Relaxed structures from a DFT study of interstitial Fe in Ga7AlAs8 (F-43m)

They can include metastable forms and reference structures, such as a clean host or a free molecule. Learned potentials proposed many of the starting structures, and made any amorphous part.

A periodic cell (Al4As32FeGa28, charge +3, net moment 5 μB), relaxed in HSE06:
65
Lattice="0 11.3396 0 -11.3396 0 0 0 0 11.3396" pbc="T T T"
Ga -8.482 2.82 0.009
Ga -2.826 8.504 0.009
Al -5.658 11.328 0.008
Ga -2.898 2.748 0.079
Al -11.328 5.657 0.089
Ga -8.398 8.588 0.075
As -7.066 1.409 1.413
As -1.385 1.402 1.425
As -9.893 4.229 1.419
As -4.242 4.261 1.427
As -7.06 7.06 1.42
As -1.415 7.092 1.419
As -9.925 9.926 1.421
As -4.237 9.921 1.413
Ga -8.472 0.002 2.829
Ga -11.317 2.829 2.828
Ga -5.652 2.817 2.829
Ga -8.493 5.661 2.824
Ga -2.814 5.668 2.828
Ga -11.325 8.493 2.824
Ga -5.644 8.512 2.828
Ga -2.829 11.335 2.829
As -9.927 1.399 4.247
As -4.237 1.41 4.247
As -1.42 4.225 4.234
As -7.054 4.27 4.233
As -9.881 7.105 4.232
As -4.247 7.056 4.246
As -7.062 9.922 4.24
As -1.376 9.931 4.233
Ga -11.322 5.666 5.54
Ga -8.394 2.75 5.569
Ga -2.897 8.591 5.567
Ga -2.825 2.82 5.659
Al -5.654 5.66 5.676
Ga -8.474 8.513 5.651
Al -11.324 11.331 5.674
Ga -5.649 11.337 5.651
As -7.06 1.407 7.103
As -1.417 1.4 7.067
As -9.9 4.237 7.074
As -4.245 4.226 7.068
As -7.055 7.109 7.06
As -1.408 7.085 7.077
As -9.878 9.931 7.061
As -4.237 9.926 7.102
Ga -8.49 0 8.501
Ga -2.815 0.002 8.506
Ga -11.316 2.724 8.494
Ga -5.644 2.829 8.508
Fe -11.324 5.658 8.511
Ga -8.364 5.666 8.494
Ga -2.923 5.67 8.494
Ga -5.645 8.496 8.499
Ga -11.318 8.62 8.497
As -9.892 1.4 9.94
As -4.249 1.396 9.913
As -7.061 4.226 9.938
As -1.422 4.224 9.935
As -9.905 7.078 9.93
As -4.245 7.095 9.94
As -7.058 9.926 9.894
As -1.421 9.925 9.937
Ga -5.649 5.657 11.334
Ga -11.328 11.335 11.334

A periodic cell (Al4As32FeGa28, charge +2, net moment 4 μB), relaxed in HSE06:
65
Lattice="0 11.3396 0 -11.3396 0 0 0 0 11.3396" pbc="T T T"
As -7.067 1.43 1.386
As -1.455 1.44 1.379
As -9.895 4.26 1.389
As -4.243 4.259 1.411
As -7.063 7.081 1.411
As -1.423 7.072 1.394
As -9.883 9.868 1.377
As -4.249 9.899 1.393
Fe -11.28 0.04 2.747
Ga -8.412 0.009 2.824
Ga -2.912 0 2.817
Ga -5.651 2.828 2.815
Ga -11.317 2.914 2.825
Ga -8.494 5.675 2.817
Ga -2.826 5.67 2.827
Ga -11.326 8.414 2.817
Ga -5.654 8.5 2.828
As -7.052 4.271 4.211
As -4.245 7.079 4.239
As -1.423 9.903 4.244
As -9.9 1.425 4.305
As -4.253 1.426 4.256
As -1.418 4.255 4.252
As -9.9 7.072 4.255
As -7.072 9.906 4.252
Ga -2.829 2.836 5.665
Ga -8.404 2.917 5.711
Ga -11.329 5.664 5.658
Al -5.654 5.67 5.666
Ga -8.489 8.495 5.665
Ga -2.867 8.459 5.71
Al -11.337 11.328 5.734
Ga -5.66 11.334 5.657
As -7.065 1.408 7.08
As -1.422 1.422 7.081
As -9.915 4.257 7.078
As -4.239 4.255 7.072
As -7.071 7.083 7.072
As -1.392 7.078 7.08
As -9.905 9.903 7.08
As -4.247 9.934 7.081
Ga -2.825 0 8.493
Ga -11.327 2.827 8.479
Ga -5.65 2.842 8.489
Ga -8.484 5.673 8.489
Ga -2.832 5.675 8.484
Ga -11.325 8.498 8.494
Ga -5.652 8.495 8.483
Ga -8.498 11.336 8.478
As -9.887 1.435 9.894
As -4.254 1.399 9.906
As -7.071 4.254 9.901
As -1.38 4.27 9.884
As -9.924 7.071 9.908
As -4.244 7.083 9.906
As -7.052 9.948 9.886
As -1.417 9.906 9.902
Ga -11.318 0.003 11.231
Ga -2.886 2.92 11.229
Ga -8.399 8.437 11.227
Ga -8.481 2.846 11.317
Al -11.332 5.667 11.334
Ga -5.656 5.667 11.315
Ga -2.828 8.493 11.319
Al -5.655 11.333 11.338

A periodic cell (Al4As32FeGa28, charge +1, net moment 3 μB), relaxed in HSE06 with forces of up to 0.16 eV/Å left:
65
Lattice="0 11.3396 0 -11.3396 0 0 0 0 11.3396" pbc="T T T"
Al -5.689 11.324 0.006
As -7.111 1.413 1.401
As -1.431 1.402 1.405
As -4.274 4.241 1.402
As -9.929 4.257 1.421
As -7.106 7.061 1.419
As -1.45 7.064 1.404
As -9.94 9.936 1.407
As -4.265 9.901 1.403
Fe -9.942 7.043 1.51
Ga -8.509 0.001 2.835
Ga -5.658 2.79 2.812
Ga -0.025 2.822 2.83
Ga -2.863 5.64 2.838
Ga -5.683 8.5 2.83
Ga -2.858 11.329 2.816
Ga -8.383 5.532 2.911
Ga -0.111 8.59 2.852
As -9.953 1.394 4.243
As -4.26 1.39 4.25
As -1.439 4.232 4.24
As -9.926 7.056 4.193
As -4.285 7.061 4.243
As -7.1 9.914 4.236
As -7.038 4.151 4.32
As -1.481 9.933 4.297
Ga -0.02 5.652 5.637
Ga -8.517 8.493 5.632
Ga -8.549 2.784 5.69
Ga -2.85 2.817 5.662
Al -5.671 5.654 5.691
Ga -2.878 8.461 5.679
Ga -5.687 11.321 5.662
Al -0.011 11.326 5.68
As -7.101 1.389 7.087
As -1.435 1.401 7.074
As -9.947 4.245 7.072
As -4.26 4.23 7.085
As -7.116 7.073 7.065
As -1.424 7.065 7.075
As -9.932 9.895 7.069
As -4.274 9.906 7.08
Ga -5.68 2.812 8.494
Ga -0.014 2.812 8.482
Ga -8.513 5.646 8.485
Ga -2.849 5.652 8.491
Ga -5.681 8.472 8.481
Ga -0.024 8.5 8.488
Ga -8.528 11.32 8.493
Ga -2.858 11.331 8.489
As -9.937 1.408 9.911
As -4.284 1.386 9.916
As -7.099 4.238 9.899
As -1.463 4.196 9.896
As -9.953 7.055 9.908
As -4.266 7.068 9.912
As -7.075 9.92 9.891
As -1.437 9.915 9.899
Ga -8.515 2.835 11.314
Ga -2.873 2.8 11.334
Ga -5.69 5.647 11.315
Al -0.075 5.611 11.282
Ga -8.499 8.532 11.28
Ga -2.85 8.502 11.309
Ga -0.03 11.335 11.308

A periodic cell (Al4As32FeGa28, net moment 2 μB), relaxed in HSE06:
65
Lattice="0 11.3396 0 -11.3396 0 0 0 0 11.3396" pbc="T T T"
Al -5.668 0.007 0.027
Ga -8.497 2.83 0.011
Ga -2.84 2.845 0.007
Ga -5.666 5.679 0.014
Al -0.005 5.67 0.025
Ga -8.494 8.509 0.012
Ga -2.815 8.508 0.012
Ga -11.332 11.338 0.015
As -7.083 1.424 1.438
As -1.407 1.435 1.403
As -9.897 4.271 1.427
As -4.249 4.264 1.427
As -7.08 7.094 1.435
As -1.407 7.096 1.44
As -9.912 9.928 1.427
As -4.255 9.909 1.426
Ga -11.308 2.87 2.826
Ga -5.666 2.852 2.842
Ga -2.842 5.685 2.847
Ga -11.328 8.523 2.849
Ga -2.855 11.332 2.814
Ga -8.506 0.004 2.852
Ga -8.494 5.685 2.865
Ga -5.668 8.506 2.866
As -9.915 1.406 4.286
As -4.268 1.431 4.263
Fe -1.397 1.457 4.256
As -7.082 4.256 4.273
As -1.407 4.293 4.259
As -9.922 7.096 4.273
As -4.251 7.093 4.28
As -7.083 9.932 4.272
As -1.393 9.937 4.279
Ga -5.663 0.003 5.691
Ga -8.506 2.839 5.689
Ga -2.862 2.885 5.704
Ga -11.332 5.678 5.698
Al -5.667 5.671 5.686
Ga -8.493 8.504 5.684
Ga -2.831 8.521 5.685
Al -11.298 11.308 5.726
As -7.081 1.423 7.103
As -1.393 1.417 7.095
As -9.909 4.266 7.107
As -4.257 4.271 7.127
As -7.074 7.09 7.103
As -1.411 7.102 7.102
As -9.892 9.905 7.131
As -4.247 9.93 7.105
Ga -8.49 0.009 8.531
Ga -2.829 0.01 8.511
Ga -11.329 2.845 8.51
Ga -5.667 2.827 8.531
Ga -8.496 5.683 8.526
Ga -2.814 5.684 8.528
Ga -11.333 8.5 8.535
Ga -5.662 8.511 8.521
As -9.922 1.423 9.936
As -4.251 1.411 9.944
As -7.082 4.258 9.94
As -1.407 4.255 9.938
As -4.244 7.096 9.94
As -7.071 9.929 9.943
As -1.411 9.932 9.933
As -9.92 7.081 9.956

A periodic cell (Al4As32FeGa28, charge -2), relaxed in HSE06 with forces of up to 0.17 eV/Å left:
65
Lattice="0 11.3396 0 -11.3396 0 0 0 0 11.3396" pbc="T T T"
Al -5.662 0.008 0.034
Ga -5.589 5.591 0.009
Ga -2.851 8.51 0.03
Ga -2.823 2.71 0.122
Ga -8.571 2.83 0.054
Al -0.052 5.616 0.052
As -1.065 1.332 1.078
As -7.099 1.437 1.435
As -7.018 7.034 1.417
As -1.445 7.085 1.447
As -9.848 9.833 1.43
As -4.202 9.974 1.442
As -9.979 4.232 1.495
As -4.241 4.243 1.569
Fe -2.475 2.518 2.512
Ga -2.653 0.148 2.668
Ga -8.523 0.021 2.842
Ga -0.089 2.699 2.824
Ga -8.531 5.7 2.825
Ga -0.024 8.508 2.849
Ga -5.676 8.555 2.819
Ga -5.782 2.905 2.916
Ga -2.926 5.776 2.92
As -4.126 1.645 4.142
As -1.601 4.214 4.228
As -7.081 9.967 4.244
As -1.434 9.969 4.207
As -9.935 1.42 4.28
As -7.173 4.327 4.324
As -9.936 7.101 4.253
As -4.327 7.186 4.326
Ga -5.533 0.092 5.524
Ga -0.026 5.573 5.561
Al -0.033 0.01 5.665
Ga -8.532 2.829 5.713
Al -5.716 5.717 5.718
Ga -8.516 8.545 5.663
Ga -2.819 8.553 5.676
Ga -2.927 2.91 5.813
As -7.018 1.417 7.025
As -1.422 7.021 7.011
As -1.435 1.436 7.105
As -9.97 4.236 7.11
As -7.128 7.132 7.126
As -9.935 9.944 7.091
As -4.246 9.973 7.074
As -4.333 4.335 7.194
Ga -11.337 8.417 8.437
Ga -8.449 0.03 8.452
Ga -2.847 0.022 8.526
Ga -5.713 2.827 8.548
Ga -8.536 5.668 8.525
Ga -2.821 5.7 8.543
Ga -5.66 8.547 8.508
Ga -0.048 2.831 8.568
As -1.435 9.821 9.836
As -9.889 1.391 9.89
As -4.253 7.11 9.937
As -7.086 9.941 9.934
As -4.272 1.426 9.951
As -7.127 4.236 9.965
As -1.492 4.224 9.984
As -9.963 7.048 9.963
Ga -11.189 11.085 11.174
Ga -8.447 8.429 11.337

A periodic cell (Al4As32FeGa28, charge -2, net moment 2 μB), relaxed in HSE06 with forces of up to 0.20 eV/Å left:
65
Lattice="0 11.3396 0 -11.3396 0 0 0 0 11.3396" pbc="T T T"
Ga -8.528 2.834 0.014
Ga -5.723 5.63 0.03
Al -11.338 5.667 0.009
Ga -8.492 8.499 0.001
As -1.239 1.448 1.161
As -7.072 1.438 1.411
As -4.222 4.259 1.437
As -7.091 7.098 1.414
As -1.406 7.102 1.403
As -9.879 9.903 1.442
As -4.257 9.914 1.384
As -9.952 4.24 1.453
Ga -8.489 0.025 2.84
Fe -2.645 2.343 2.783
Ga -8.528 5.689 2.831
Ga -2.832 5.717 2.85
Ga -5.684 8.51 2.82
Ga -2.826 11.314 2.787
Ga -5.704 2.839 2.889
Ga -0.034 2.785 2.894
Ga -0.003 8.49 2.855
As -7.092 9.923 4.232
As -1.419 9.937 4.23
As -9.901 1.416 4.273
As -7.107 4.304 4.252
As -1.437 4.306 4.262
As -9.927 7.086 4.263
As -4.276 7.112 4.253
As -4.299 1.463 4.355
Al -0.025 0.02 5.652
Ga -8.493 2.844 5.672
Ga -2.853 2.861 5.737
Al -5.691 5.7 5.675
Ga -0.005 5.667 5.713
Ga -8.517 8.51 5.666
Ga -2.833 8.516 5.655
Ga -5.706 11.275 5.713
As -7.071 1.44 7.068
As -1.403 1.439 7.095
As -9.91 4.249 7.093
As -4.268 4.311 7.11
As -7.096 7.109 7.096
As -1.423 7.108 7.063
As -9.931 9.945 7.072
As -4.229 9.918 7.099
Ga -8.494 0.017 8.486
Ga -2.837 0.025 8.509
Ga -11.334 2.827 8.539
Ga -5.682 2.845 8.508
Ga -8.516 5.671 8.512
Ga -2.844 5.721 8.51
Ga -5.671 8.499 8.53
Ga -0.002 8.488 8.482
As -9.901 1.401 9.919
As -4.256 1.444 9.925
As -7.108 4.251 9.916
As -1.411 4.306 9.894
As -9.927 7.093 9.93
As -4.277 7.071 9.947
As -7.086 9.943 9.915
As -1.434 9.889 9.875
Al -5.671 0.015 11.331
Ga -2.812 2.876 11.3
Ga -2.847 8.483 11.323
Ga -11.269 11.181 11.262

A periodic cell (Al4As32FeGa28, charge +3, net moment 3 μB), relaxed in DD-RSH-CAM with forces of up to 0.14 eV/Å left:
65
Lattice="0 11.3396 0 -11.3396 0 0 0 0 11.3396" pbc="T T T"
Ga -8.483 2.821 0.004
Ga -2.825 8.504 0.005
Al -5.657 11.329 0.008
Ga -2.902 2.746 0.086
Al -11.328 5.656 0.086
Ga -8.394 8.592 0.081
As -7.065 1.406 1.41
As -1.386 1.399 1.427
As -9.894 4.231 1.417
As -4.246 4.259 1.429
As -7.059 7.058 1.42
As -1.412 7.091 1.416
As -9.925 9.925 1.421
As -4.239 9.921 1.41
Ga -8.474 0.005 2.832
Ga -11.315 2.832 2.833
Ga -5.652 2.822 2.833
Ga -8.492 5.665 2.828
Ga -2.811 5.67 2.832
Ga -11.322 8.495 2.828
Ga -5.642 8.512 2.831
Ga -2.825 11.336 2.833
As -9.931 1.39 4.245
As -4.239 1.407 4.246
As -1.418 4.225 4.238
As -7.052 4.271 4.232
As -4.255 7.05 4.244
As -9.886 7.1 4.234
As -7.066 9.917 4.238
As -1.375 9.932 4.232
Ga -8.393 2.751 5.568
Ga -11.319 5.669 5.564
Ga -2.897 8.592 5.566
Ga -2.823 2.822 5.664
Al -5.655 5.661 5.678
Ga -8.476 8.512 5.656
Al -11.324 11.332 5.676
Ga -5.649 11.338 5.659
As -9.864 4.202 7.038
As -1.442 7.121 7.042
As -7.061 1.402 7.091
As -1.413 1.396 7.067
As -4.249 4.229 7.067
As -7.053 7.104 7.061
As -9.883 9.934 7.062
As -4.241 9.924 7.09
Ga -8.485 0.003 8.501
Ga -2.818 0.002 8.504
Ga -11.319 2.743 8.496
Ga -5.646 2.827 8.505
Fe -11.323 5.657 8.502
Ga -8.378 5.67 8.496
Ga -2.906 5.667 8.495
Ga -5.643 8.502 8.5
Ga -11.315 8.608 8.498
As -9.895 1.399 9.929
As -4.255 1.39 9.914
As -7.063 4.224 9.931
As -4.246 7.091 9.929
As -7.055 9.928 9.897
As -1.421 9.922 9.931
As -1.444 4.202 9.969
As -9.881 7.104 9.962
Ga -11.325 0 11.333
Ga -5.645 5.661 11.332

A periodic cell (Al4As32FeGa28, charge +2, net moment 4 μB), relaxed in DD-RSH-CAM:
65
Lattice="0 11.3396 0 -11.3396 0 0 0 0 11.3396" pbc="T T T"
As -7.064 1.43 1.382
As -1.464 1.458 1.359
As -9.896 4.263 1.385
As -4.245 4.261 1.41
As -7.061 7.078 1.41
As -1.421 7.07 1.39
As -9.864 9.858 1.357
As -4.252 9.9 1.389
Fe -11.286 0.035 2.752
Ga -8.403 0.004 2.827
Ga -2.916 0.003 2.817
Ga -5.649 2.829 2.814
Ga -11.321 2.922 2.827
Ga -8.494 5.676 2.815
Ga -2.827 5.669 2.826
Ga -11.323 8.41 2.816
Ga -5.655 8.498 2.827
As -7.047 4.276 4.211
As -4.253 7.072 4.239
As -9.887 1.438 4.318
As -4.255 1.428 4.258
As -1.421 4.26 4.255
As -9.898 7.07 4.257
As -7.067 9.902 4.255
As -1.435 9.891 4.264
Ga -2.83 2.838 5.665
Ga -8.397 2.925 5.719
Ga -11.328 5.663 5.659
Al -5.656 5.668 5.669
Ga -2.881 8.444 5.723
Ga -8.488 8.494 5.666
Al -11.337 11.329 5.74
Ga -5.661 11.335 5.658
As -7.063 1.409 7.082
As -1.421 1.422 7.08
As -9.914 4.259 7.08
As -4.242 4.257 7.071
As -7.069 7.081 7.07
As -1.389 7.075 7.083
As -9.905 9.904 7.08
As -4.25 9.936 7.084
Ga -2.826 0.001 8.495
Ga -11.325 2.827 8.479
Ga -5.651 2.842 8.49
Ga -8.484 5.673 8.489
Ga -2.834 5.675 8.485
Ga -11.324 8.497 8.495
Ga -5.652 8.492 8.483
Ga -8.497 11.338 8.478
As -9.886 1.437 9.893
As -4.26 1.396 9.908
As -7.07 4.255 9.899
As -1.375 4.275 9.883
As -9.927 7.065 9.909
As -4.245 7.083 9.907
As -1.42 9.903 9.897
As -7.047 9.952 9.885
Ga -11.32 0.001 11.222
Ga -2.894 2.928 11.221
Ga -8.391 8.428 11.22
Ga -8.479 2.847 11.314
Al -11.332 5.666 11.335
Ga -5.656 5.666 11.315
Ga -2.829 8.493 11.317
Al -5.656 11.333 11.338

A periodic cell (Al4As32FeGa28, charge +1, net moment 3 μB), relaxed in DD-RSH-CAM with forces of up to 0.22 eV/Å left:
65
Lattice="0 11.3396 0 -11.3396 0 0 0 0 11.3396" pbc="T T T"
Al -5.687 11.326 0.008
As -7.109 1.411 1.398
As -1.43 1.401 1.405
As -4.276 4.242 1.402
As -9.93 4.259 1.418
As -7.109 7.061 1.418
As -1.45 7.062 1.401
As -9.94 9.934 1.406
As -4.267 9.903 1.4
Fe -9.943 7.045 1.503
Ga -8.51 0 2.834
Ga -5.656 2.788 2.812
Ga -0.025 2.822 2.829
Ga -2.864 5.64 2.839
Ga -5.685 8.499 2.829
Ga -2.859 11.331 2.816
Ga -8.377 5.525 2.921
Ga -0.116 8.595 2.86
As -9.956 1.39 4.246
As -1.438 4.233 4.24
As -9.926 7.056 4.195
As -4.29 7.058 4.245
As -7.101 9.913 4.236
As -4.26 1.389 4.251
As -7.028 4.145 4.331
As -1.486 9.941 4.306
Ga -0.019 5.654 5.637
Ga -8.518 8.492 5.631
Ga -8.551 2.782 5.692
Ga -2.85 2.818 5.66
Al -5.67 5.653 5.694
Ga -2.88 8.459 5.681
Ga -5.687 11.321 5.662
Al -0.012 11.326 5.683
As -7.1 1.389 7.087
As -1.434 1.4 7.072
As -9.948 4.247 7.071
As -4.261 4.231 7.084
As -7.113 7.072 7.061
As -1.423 7.065 7.075
As -9.933 9.898 7.066
As -4.274 9.908 7.08
Ga -5.681 2.813 8.495
Ga -0.011 2.811 8.481
Ga -8.512 5.646 8.483
Ga -2.849 5.654 8.491
Ga -5.679 8.471 8.479
Ga -0.023 8.5 8.487
Ga -8.529 11.322 8.492
Ga -2.858 11.331 8.49
As -9.937 1.408 9.912
As -4.287 1.383 9.918
As -7.1 4.239 9.9
As -1.466 4.192 9.893
As -9.955 7.052 9.908
As -4.266 7.068 9.913
As -7.064 9.93 9.885
As -1.435 9.914 9.899
Ga -8.516 2.835 11.313
Ga -2.876 2.799 11.337
Ga -5.691 5.649 11.316
Al -0.082 5.605 11.276
Ga -8.492 8.54 11.27
Ga -2.851 8.502 11.308
Ga -0.029 11.335 11.308

A periodic cell (Al4As32FeGa28, net moment 2 μB), relaxed in DD-RSH-CAM:
65
Lattice="0 11.3396 0 -11.3396 0 0 0 0 11.3396" pbc="T T T"
Al -5.675 0.009 0.012
Ga -8.478 2.826 -0.001
Ga -2.836 2.841 0.016
Ga -5.668 5.682 0.014
Al -0.012 5.685 0.009
Ga -8.494 8.504 0.008
Ga -2.818 8.502 0.006
Ga -11.333 11.338 0.023
As -7.077 1.415 1.434
As -1.398 1.44 1.434
As -9.857 4.32 1.374
As -4.244 4.269 1.426
As -7.073 7.103 1.434
As -1.408 7.091 1.435
As -9.903 9.928 1.427
As -4.294 9.886 1.392
Ga -11.234 2.925 2.765
Ga -5.667 2.859 2.833
Ga -11.316 8.512 2.838
Ga -2.91 11.277 2.783
Ga -8.504 0.004 2.857
Ga -8.479 5.696 2.868
Ga -2.836 5.676 2.855
Ga -5.679 8.489 2.882
As -9.93 1.417 4.281
As -4.265 1.43 4.264
Fe -1.411 1.455 4.256
As -7.075 4.26 4.276
As -1.4 4.255 4.256
As -9.917 7.095 4.272
As -4.245 7.082 4.281
As -7.081 9.936 4.266
As -1.398 9.93 4.271
Ga -8.501 2.839 5.691
Ga -11.334 5.671 5.693
Al -5.677 5.683 5.686
Ga -8.489 8.503 5.684
Ga -2.835 8.508 5.692
Ga -5.67 11.335 5.697
Ga -2.92 2.913 5.764
Al -11.284 11.275 5.762
As -7.08 1.427 7.097
As -1.4 1.425 7.105
As -9.906 4.268 7.104
As -7.073 7.092 7.099
As -1.403 7.097 7.096
As -9.885 9.895 7.14
As -4.245 9.926 7.105
As -4.296 4.308 7.154
Ga -8.489 0.012 8.532
Ga -2.837 0 8.524
Ga -5.682 2.813 8.546
Ga -11.314 2.855 8.521
Ga -8.494 5.684 8.527
Ga -2.815 5.692 8.535
Ga -5.663 8.511 8.524
Ga -0.007 8.49 8.544
As -9.917 1.422 9.942
As -4.244 1.415 9.949
As -7.074 4.263 9.933
As -1.406 4.258 9.942
As -9.923 7.083 9.948
As -4.241 7.097 9.94
As -7.073 9.936 9.944
As -1.405 9.937 9.936

A periodic cell (Al4As32FeGa28, charge -2), relaxed in DD-RSH-CAM with forces of up to 0.13 eV/Å left:
65
Lattice="0 11.3396 0 -11.3396 0 0 0 0 11.3396" pbc="T T T"
Ga -8.52 2.849 0.026
Al -0.026 5.633 0.039
Ga -8.508 8.459 0.007
Ga -2.824 8.515 0.002
Al -5.704 11.319 0.008
As -1.392 1.289 1.225
As -7.089 1.418 1.412
As -4.246 4.303 1.413
As -7.085 7.053 1.405
As -1.426 7.084 1.42
As -9.882 9.901 1.419
As -4.283 9.911 1.409
As -9.985 4.198 1.463
Ga -8.516 0.01 2.843
Ga -5.69 2.848 2.829
Fe -2.517 2.916 2.751
Ga -8.527 5.633 2.825
Ga -5.712 8.492 2.829
Ga -0.006 8.493 2.833
Ga -2.809 11.314 2.782
Ga -0.082 2.718 2.879
Ga -2.881 5.75 2.907
As -4.194 1.459 4.226
As -9.878 7.121 4.223
As -1.411 9.922 4.245
As -7.08 9.952 4.235
As -9.94 1.386 4.278
As -7.095 4.254 4.261
As -1.415 4.416 4.34
As -4.326 7.106 4.294
Ga -8.524 2.82 5.668
Ga -2.818 2.891 5.716
Ga -11.245 5.723 5.709
Al -5.711 5.662 5.697
Ga -8.495 8.528 5.669
Ga -2.843 8.499 5.671
Ga -5.642 11.332 5.656
Al -0.022 11.323 5.684
As -7.071 1.416 7.044
As -1.411 1.425 7.087
As -9.904 4.241 7.105
As -4.283 4.27 7.108
As -7.103 7.092 7.098
As -1.406 7.088 7.067
As -9.934 9.92 7.092
As -4.229 9.936 7.083
Ga -2.842 0.016 8.52
Ga -5.707 2.825 8.505
Ga -0.014 2.824 8.53
Ga -8.519 5.662 8.534
Ga -2.823 5.671 8.506
Ga -5.67 8.505 8.501
Ga -0.016 8.477 8.509
Ga -8.481 11.332 8.485
As -9.866 1.439 9.887
As -4.312 1.394 9.922
As -1.431 4.248 9.938
As -7.087 4.258 9.932
As -4.221 7.113 9.899
As -7.093 9.907 9.923
As -1.407 9.924 9.898
As -9.959 7.054 9.95
Ga -2.869 2.776 11.306
Ga -5.66 5.692 11.304
Ga -11.225 11.261 11.251

A periodic cell (Al4As32FeGa28, charge -2, net moment 2 μB), relaxed in DD-RSH-CAM with forces of up to 0.22 eV/Å left:
65
Lattice="0 11.3396 0 -11.3396 0 0 0 0 11.3396" pbc="T T T"
Ga -8.525 2.838 0.017
Al -0.021 5.639 0.027
Ga -8.51 8.461 0.006
Al -5.698 11.318 0.006
As -1.376 1.279 1.249
As -7.091 1.417 1.408
As -9.959 4.231 1.434
As -4.269 4.298 1.392
As -7.079 7.064 1.409
As -1.422 7.087 1.417
As -9.881 9.89 1.427
As -4.286 9.906 1.393
Ga -8.526 0.011 2.842
Ga -5.7 2.842 2.832
Fe -2.563 2.917 2.758
Ga -8.522 5.643 2.831
Ga -11.338 8.488 2.84
Ga -5.705 8.503 2.829
Ga -2.828 11.267 2.794
Ga -0.028 2.778 2.851
Ga -2.884 5.756 2.898
As -4.207 1.442 4.227
As -9.882 7.115 4.228
As -7.082 9.954 4.238
As -9.957 1.404 4.27
As -7.093 4.258 4.261
As -4.325 7.117 4.289
As -1.401 9.914 4.253
As -1.402 4.411 4.364
Ga -8.527 2.826 5.666
Ga -2.838 2.877 5.741
Ga -11.217 5.727 5.747
Al -5.7 5.662 5.691
Ga -8.499 8.521 5.671
Ga -2.842 8.496 5.673
Ga -5.651 11.325 5.671
Al -0.012 11.321 5.686
As -7.076 1.422 7.049
As -1.401 1.422 7.092
As -9.891 4.243 7.118
As -4.291 4.274 7.108
As -7.094 7.094 7.095
As -1.405 7.09 7.075
As -9.933 9.921 7.084
As -4.228 9.935 7.081
Ga -2.843 0.008 8.516
Ga -5.704 2.831 8.505
Ga -0.002 2.829 8.526
Ga -8.516 5.668 8.54
Ga -2.833 5.664 8.506
Ga -5.663 8.51 8.502
Ga -0.012 8.485 8.509
Ga -8.495 11.33 8.485
As -9.882 1.435 9.889
As -4.318 1.393 9.909
As -1.426 4.246 9.933
As -7.088 4.256 9.931
As -9.961 7.066 9.945
As -4.225 7.111 9.896
As -7.094 9.911 9.921
As -1.409 9.921 9.899
Ga -2.873 2.769 11.287
Ga -5.676 5.699 11.291
Ga -2.835 8.507 11.337
Ga -11.209 11.231 11.257

A periodic cell (Al4As32FeGa28, charge +1, net moment 3 μB), relaxed in DD-RSH-CAM with forces of up to 0.14 eV/Å left:
65
Lattice="0 11.3396 0 -11.3396 0 0 0 0 11.3396" pbc="T T T"
Al -5.679 0.001 -0.001
Ga -0.021 0.021 0.034
Ga -2.857 2.853 0
Ga -5.687 5.686 0.006
Ga -8.513 8.515 0.027
As -1.518 7.027 1.346
As -1.438 1.449 1.425
As -7.061 1.483 1.365
As -9.945 4.281 1.429
As -4.274 4.265 1.424
As -7.093 7.1 1.429
As -4.267 9.954 1.431
As -9.95 9.921 1.46
Ga -0.143 8.386 2.74
Ga -2.838 0.028 2.84
Ga -8.423 0.116 2.8
Ga -0.025 2.861 2.836
Ga -8.514 5.693 2.837
Ga -5.669 8.51 2.833
Ga -5.677 2.861 2.854
Ga -2.884 5.666 2.866
As -9.957 7.11 4.249
Fe -9.956 9.944 4.174
As -4.268 1.429 4.26
As -9.944 1.45 4.274
As -7.107 4.275 4.261
As -1.431 4.274 4.263
As -4.279 7.102 4.28
As -7.071 9.948 4.257
As -1.411 9.931 4.253
Ga -5.674 0.031 5.702
Al -0.062 0.08 5.738
Ga -8.508 2.86 5.699
Ga -2.868 2.868 5.669
Al -5.688 5.675 5.675
Ga -0.026 5.69 5.694
Ga -8.461 8.49 5.735
Ga -2.841 8.513 5.691
As -7.097 1.44 7.107
As -1.476 1.457 7.115
As -9.942 4.272 7.104
As -4.275 4.279 7.09
As -7.087 7.071 7.115
As -1.437 7.099 7.111
As -4.262 9.935 7.103
As -9.951 9.953 7.102
Ga -8.513 0.031 8.52
Ga -2.861 0.013 8.534
Ga -0.019 2.848 8.517
Ga -5.678 2.86 8.517
Ga -8.537 5.686 8.533
Ga -2.86 5.681 8.517
Ga -5.691 8.527 8.518
Ga -0.024 8.511 8.524
As -9.949 1.426 9.939
As -4.284 1.428 9.941
As -7.104 4.273 9.929
As -1.433 4.265 9.924
As -4.282 7.103 9.922
As -7.11 9.942 9.937
As -1.424 9.943 9.94
As -9.95 7.106 9.952
Ga -8.545 2.876 11.33
Al -0.015 5.66 11.329
Ga -2.886 8.544 11.32
